Cd2SnO4 (Pbam, #55) by r²SCAN+D3(BJ)-ATM -> enthalpy of formation -1.58 eV per atom
Zr10ZnCdPb6 (P-31m) by DFT-HSE06 -> near-Fermi-level density of states (DOS, window half-width ≈ 0.4 eV) 0.571 states/eV per atom